Al on Ga's site with added H near the interface of amorphous SiO2 on β-Ga2O3(-201), β-Ga₂O₃, 2.5 Å from interface 1 / HSE (remark: one site in one model; not checked against measurements) / binding energy (positive if bound) relative to interstitial H 5.2 Å into the β-Ga2O3 (Fermi level at mid-gap of β-Ga2O3): 0.12 eV / binding energy (positive if bound) relative to interstitial H 5.2 Å into the β-Ga2O3 (Fermi level at the CBM of β-Ga2O3): -0.18 eV